Calculated properties

Within r²SCAN+rVV10, RbCuCl₄ (space group C2/c) is found to have a volume of 25.6 Å^3/atom.
Within r²SCAN+rVV10, K2PuBr2Cl4 (space group C2/m) is found to have a volume of 30.9 Å^3/atom.
Within r2SCAN meta-GGA, CsSrF₃ (space group Pm-3m) is found to have a single-crystal elastic constant C11 of 99.5 GPa, a single-crystal elastic constant C12 of 17.8 GPa and a single-crystal elastic constant C44 of 14.1 GPa.
Sc₂O₃ (space group R-3) was studied in r2SCAN meta-GGA, where its 3d orbital population per Sc atom (occupied states) equals 1.2, its mean energy of the filled scandium 3d states measured from the valence band edge equals -2.08 eV, its 2p orbital population per O atom (occupied states) equals 5.0 and its mean energy of the filled oxygen 2p states measured from the valence band edge equals -1.57 eV.
Rb₂CaNiBr₆ (space group Fm-3m) was studied in HSE06 hybrid DFT, where its size of the largest magnetic moment inside any nickel atomic sphere equals 1.67 Bohr magnetons.
Zr3Ni8Au (space group P3m1) was studied in r2SCAN meta-GGA, where its Zr 4d PDOS at EF (states/eV/Zr atom) equals 0.70, its Ni 3d PDOS at EF (states/eV/Ni atom) equals 0.64 and its Au 5d PDOS at EF (states/eV/Au atom) equals 0.055.
Within r²SCAN+U, CaMgNp₂O₈ (space group Cmmm) is found to have a size of the Mg NMR quadrupolar coupling CQ of 1.29 MHz and a Mg NQR frequency ν_NQR (highest line) of 0.350 MHz.
Ca₂La₃Ni₂ (space group C2/m) was studied in r2SCAN meta-GGA, where its ωp equals 2.15 eV, its rms band velocity at the Fermi level equals 3.21 ×10⁵ m/s, its ρ0λ product equals 37.0 ×10⁻¹⁶ Ω m², its plasma frequency along the direction where it is lowest equals 1.66 eV, its maximum plasma frequency equals 2.74 eV and its product of bulk resistivity and mean free path (ρ0λ) along the optimal axis equals 25.1 ×10⁻¹⁶ Ω m².
Zr₄ZnC₂Sb (space group P-6m2) was studied in r2SCAN meta-GGA, where its volume equals 17.5 Å^3/atom.
SrCaCu(PO₄)₂ (space group P-1) was studied in HSE06 hybrid DFT, where its calculated Eg equals 4.22 eV.
Within r2SCAN meta-GGA, KPuO₂ (space group R-3m) is found to have a volume of 17.4 Å^3/atom.
Within r2SCAN meta-GGA, Y₆PtSe₃S₂ (space group C2/m) is found to have a wavelength of the dip in R(λ) of 410 nm and a reflectivity at the bottom of the spectral dip of 14 %.